Task: estimate the r2SCAN+rVV10 shifted to the HSE06 gap result for potassium bromoplatinate (K2PtBr6) in C2/m, no. 12.
Answer: n(0) 2.14, ε_inf 4.59, n at 589 nm 2.35, static electronic birefringence 0.012, birefringence at 589 nm 0.024 and threshold energy for direct absorption of 1 per micrometer 2.52 eV

Task: estimate the DFT-r2SCAN result for SrY4Ag5 in P4/mmm.
Answer: reflectance at 450 nm 36 %, reflectance at 550 nm 35 %, reflectance at 633 nm 52 % and reflectance at 650 nm 55 %

Task: estimate the r2SCAN+U result for Fr2NaCeI6 in Fm-3m, no. 225.
Answer: mean atomic volume 48.8 Å3/atom

Q: What does DFT-r2SCAN give for CaIrAl in Pnma, no. 62?
A: The incompressibility is 99 GPa.

Task: estimate the DFT-r2SCAN result for Ca2RhSnGe in C2/m.
Answer: rhodium 4d occupation number per atom 8.6, barycentre of the filled part of the Rh 4d band referenced to the Fermi energy -2.25 eV, tin 5s occupation number per atom 1.5, barycentre of the filled part of the Sn 5s band referenced to the Fermi energy -7.54 eV, tin 5p occupation number per atom 3.0 and barycentre of the filled part of the Sn 5p band referenced to the Fermi energy -2.72 eV

Task: estimate the DFT-r2SCAN result for U2Ga3Al in P63/mmc, no. 194.
Answer: absolute value of eQV_zz/h at the aluminum nucleus 3.90 MHz and maximum aluminum nuclear quadrupole resonance (NQR) frequency 1.17 MHz

Q: What does r2SCAN+rVV10 give for C3H10Cl2N2Pt in Pbcm, no. 57?
A: The carbon 2p occupation number per atom is 2.9, the carbon 2p band centre (filled states only, valence band top at zero) is -6.20 eV, the chlorine 3p occupation number per atom is 5.5 and the chlorine 3p band centre (filled states only, valence band top at zero) is -3.42 eV.

Task: estimate the DFT-HSE06 result for Cs2HgPb in Cmcm, no. 63.
Answer: calculated energy gap 0.71 eV